DFT results

Q: What does DFT-PBEsol give for HfZrO4 (Pc)?
A: The energy of mixing from HfO2 and ZrO2 in the P21/c structure is 0.977 meV/atom.